First-principles data

Calculations on Ag1 La1 Sn1 (P63/mmc) with PBEsol yield a density of states within about 0.2 eV of the Fermi level of 0.331 states/eV per atom, a Drude plasma energy (mean over directions) of 2.353 eV, a Drude plasma energy (in the basal plane) of 2.665 eV, a Drude plasma energy (along c) of 1.550 eV, a resistivity times mean free path, ρλ (mean over directions) of 41.54 10⁻¹⁶ Ω m² and a resistivity times mean free path, ρλ (in the basal plane) of 35.45 10⁻¹⁶ Ω m².
With PBEsol, we obtain for NbW (Cmmm) a density of states within about 0.2 eV of the Fermi level of 0.616 states/eV per atom, a mean Fermi velocity of 7.589 10⁵ m/s, a shear modulus (Hill average) of 89.27 GPa, a Young's modulus (Hill average) of 239.7 GPa, a Poisson's ratio (Hill average) of 0.342 and a longitudinal speed of sound in a polycrystal of 5.159 km/s.
With rVV10, we obtain for Hf1 Pt1 Se3 Te1 (P3m1) ((0001) biaxial strain, ε∥ = +1.5%, ε⊥ = 0) a density of states within about 0.2 eV of the Fermi level of 0.168 states/eV per atom, an energy relative to the unstrained cell of 5.033 meV/atom and a mean in-plane stress, positive in tension of 2.063 GPa.
With PBEsol, we obtain for TaW3Mo3Al (R3) (on the lattice of TaNb3Mo3Al) a density of states within about 0.2 eV of the Fermi level of 0.805 states/eV per atom.
Calculations on Ag1 Ba1 Cu1 Sr1 (F-43m) (in the BaSrPdAg lattice) with MS2 yield a density of states within about 0.2 eV of the Fermi level of 0.754 states/eV per atom and a mean Fermi velocity of 4.835 10⁵ m/s.
Calculations on As1 In4 N2 P1 (R3m) with r2SCAN+SOC yield a density of states within about 0.2 eV of the Fermi level of 0.099 states/eV per atom.
With optB86b-vdW, we obtain for Mg1 P1 (P-6m2) a density of states within about 0.2 eV of the Fermi level of 0.265 states/eV per atom.
Calculations on Pd1 Pt6 Ti1 (P4/mmm) (-1% isotropic strain within the (001) plane) with LAK yield a density of states within about 0.2 eV of the Fermi level of 0.830 states/eV per atom.
With LDA, we obtain for N1 V1 W1 (Imma) a density of states within about 0.2 eV of the Fermi level of 0.460 states/eV per atom.
With MGGAC, we obtain for Hf2MnRh (P4/mmm) a density of states within about 0.2 eV of the Fermi level of 0.252 states/eV per atom and a mean Fermi velocity of 4.188 10⁵ m/s.
With AM05, we obtain for Ti4TaAg3Al2 (P4mm) a density of states within about 0.2 eV of the Fermi level of 1.056 states/eV per atom.
Calculations on Cd1 Cu4 Zr1 (F-43m) with HSE06 yield a density of states within about 0.2 eV of the Fermi level of 0.139 states/eV per atom, a shear modulus (Hill average) of 62.05 GPa, a Young's modulus (Hill average) of 159.7 GPa, an elastic constant C11 of 191.6 GPa, an elastic constant C12 of 91.23 GPa and an elastic constant C44 of 71.51 GPa.
With LDA, we obtain for Pd1 Rh1 Ta2 (P4/mmm) a density of states within about 0.2 eV of the Fermi level of 0.753 states/eV per atom and a mean Fermi velocity of 5.057 10⁵ m/s.
With HSE06, we obtain for Al1 Ga3 Sr1 (I4mm) a density of states within about 0.2 eV of the Fermi level of 0.175 states/eV per atom.
With r2SCAN+rVV10, we obtain for Al2 Mn3 Nb1 (P4/mmm) a density of states within about 0.2 eV of the Fermi level of 0.563 states/eV per atom, a spin polarisation near the Fermi level of -14.55 % and a largest spin moment on one atom of 3.552 μB.
Calculations on As1 Au1 Ca1 (P-6m2) (uniaxial strain ∥ [1-100]: +4.5%) with GW (G₀W₀@PBE) yield a density of states within about 0.2 eV of the Fermi level of 0.213 states/eV per atom and a mean Fermi velocity of 5.329 10⁵ m/s.